First-principles data

| Formula | System | Functional | Remark | Result |
|---|---|---|---|---|
| interstitial W atom in fluorinated silicate glass (SiOF) containing 7% F | defect charge +1, energetically preferred site of each cell, arithmetic mean over cells | r²SCAN | this method missed its lab check; the glass is a bond-switching model | distance from W to its nearest atom 1.87 Å |
| non-crystalline In–Ga–Zn oxide with [In]:[Ga]:[Zn] = 1:3:6 | O atom (neighbours Ga at 1.88 Å (which has 4 O), Ga at 1.90 Å (3 O), Ga at 1.94 Å (4 O); 3.78 Å from the defect) at an O vacancy holding one H (charge 0; as H on metal; the missing O was bonded to 1 Ga and 3 Zn; nearest metals Zn at 1.8 Å, Zn at 2.0 Å, Ga at 2.2 Å, Zn at 2.5 Å and Zn at 3.2 Å) | r²SCAN | not checked against measurements; a learned potential made the glass; this form is never the stable one in HSE06 | isotropic ¹⁷O hyperfine coupling -148 MHz; principal ¹⁷O hyperfine value (smallest in size) -133 MHz; principal ¹⁷O hyperfine value (middle in size) -133 MHz; principal ¹⁷O hyperfine value (largest in size) -179 MHz |
| baddeleyite-type hafnium oxide | complex formed by Sc substituting for Hf and Nb substituting for Hf, ground-state structure at each charge state q | DD-r2SCAN | not checked against measurements | lowest principal value of the elastic dipole (positive if it expands the crystal) (charge 0) -7.0 eV; middle principal value of the elastic dipole (positive if it expands the crystal) (charge 0) -4.4 eV; highest principal value of the elastic dipole (positive if it expands the crystal) (charge 0) -3.5 eV |
| gallium phosphide | Mn substituting for Ga, charge 0, spin 2, about C3v symmetry, nucleus: Mn with 4 P at 2.40 to 2.42 Å, part of the defect and with the most spin | HSE | not checked against measurements; rough, as it's sensitive to the k-mesh | quadrupole coupling eQVzz/h of ⁵⁵Mn 41.9 MHz; field-gradient asymmetry η 0.00 |
| O_i near the HfO2/SiO2/Si0.5Ge0.5(001) interface (Si0.5Ge0.5 strained to Si) | located 0.1 Å into the amorphous SiO2 film from interface 1, the upper (001) Si0.5Ge0.5 surface, attached to 2 Si at charge 0 and to 2 Si at charge -2 | r²SCAN | one site in one model; the defect moves or rebonds away from this site; not converged with the cell's size; the same calculation in HSE06 missed its lab check | effective correlation energy U (charge -1) -0.38 eV |
| ZnO with 2.08% cation-site Hf doping compensated by 2.08% cation-site vacancies in the layered-hexagonal (h-BN-type) phase, layers held planar | fully relaxed, single Zn46HfO48 SQS | HSE06 on r2SCAN+rVV10 geometries | not checked against measurements | highest filled level relative to the wurtzite phase's (aligned at the anions) -0.47 eV; lowest empty level relative to the wurtzite phase's (aligned at the anions) 0.04 eV |
| fivefold-coordinated site on the α-AlF3 (01-12) surface | ligand transfer F* + TiCl4 → Cl* + TiFCl3, which hands Cl to a top Al atom (originally bonded to 5 F; already with 1 Cl in place of as many F), 1.92 nm² surface cell | HSE06-D3(BJ)//r2SCAN+rVV10 | r2SCAN+rVV10 missed its lab check on barriers; a higher saddle may lie on the way; no saddle was found; other bonds change too; the barrier may be largely the molecule's release from another site; the ligand ends on another atom | overall barrier (largest rise from any state to a later one, desorption included) 1.63 eV |
| amorphous In-Ga oxide (In:Ga = 3:1) | O atom (bonded to 4 In; 2.83 Å from the defect) at interstitial H (charge -1; as H on metal; nearest metals In at 1.9 Å, In at 2.0 Å, Ga at 2.7 Å, In at 3.2 Å and In at 3.2 Å) | LAK on r2SCAN geometries | such values missed their lab check; a learned potential made the glass; usually not the lowest form at this charge; includes a lasting rearrangement of the glass | quadrupole coupling C_Q of ¹⁷O -0.85 MHz |
| substitutional carbon (C_O) near the interface in an amorphous Al2O3-on-InGaZn4O7 stack, both layers amorphous | 0.3 angstroms inside the Al2O3 (amorphous) from interface 1 | HISS | one site in one model; a metastable level in HSE06; includes a wider rearrangement of the stack; the same calculation in HSE06 missed its lab check | transition level above valence band of amorphous InGaZn4O7 (+4/+3) 2.69 eV; transition level above valence band of amorphous InGaZn4O7 (+3/+2) 2.45 eV; transition level above valence band of amorphous InGaZn4O7 (-1/-2) 3.03 eV |
| bare Pt(111) | ordered monolayer of the phosphonic acid C6H2F5O3P (R-PO(OH)2 → RPO3H* + ½ H2, R = pentafluorophenyl), 3 molecules per nm², 1 per cell | rev-vdW-DF2 | this kind of calculation missed its lab check; such changes were mostly too negative | change in work function on coating -0.37 eV |
| gas-phase insertion MoCp2Cl2 + SiF2 → Mo(SiClF2)Cp2Cl | - | PBE0-D3(BJ)//ωB97X-D3(BJ) | the same calculation in ωB97M-V missed its lab check on activation energies; spin-contaminated | activation enthalpy at 298 K (from separated reactants, singlet path) 10.3 kJ/mol |
| 2-atom Re cluster on Si(100)-(2×1):H with one H on each dimer atom | lowest-energy configuration found, surface reaction allowed | rev-vdW-DF2 | the same calculation in r2SCAN+rVV10 missed its lab check; it reacts with the surface, and a lower structure may well be missing | energy per atom relative to the bulk metal 2.44 eV; binding energy per atom against free atoms (positive if bound) 5.65 eV |